Simulation summary

compound; system; theory; remark; electron affinity [eV]
As2GeSTe3; 2D sheet; RPBE; doubtful; 4.49
Te3Y2; 2D sheet; HSE06@PBE; -; 4.25
PtSSe; sheet; r2SCAN meta-GGA; doubtful; 4.86
W2SeTe3; sheet, +3% uniaxial strain in its plane, at right angles to a shortest lattice vector; HSE06@PBE; doubtful; 3.28
S4SnZr; 2D sheet; r2SCAN meta-GGA; -; 6.20
HfS4Sn; 2D sheet; DFT (PBEsol); -; 6.33
ordered WSe1.5Te0.5; 2D sheet, biaxially strained in plane by +1.6%; DFT-LDA; doubtful; 3.65
BiGeSbTe4; 2D sheet, biaxially strained in plane by -2%; r²SCAN+rVV10; doubtful; 4.00
Mo3SSe3Te2; 2D sheet, biaxially strained in plane by -0.5%; DFT (PBEsol); doubtful; 3.82
InSbTe3; 2D sheet, in the unit cell of BiSbTe3; DFT (PBE); doubtful; 4.62
SnZnSe2; sheet, on the lattice of SnZnS2; DFT (PBEsol); doubtful; 3.90
Al2ClN; 2D sheet, biaxially strained in plane by +1.5%; DFT (PBEsol); -; 2.94